Calculated properties

InScK2O4 in P2/m, #10, fixed K2TlInO4 cell; DFT (PBEsol); low-frequency dielectric constant 25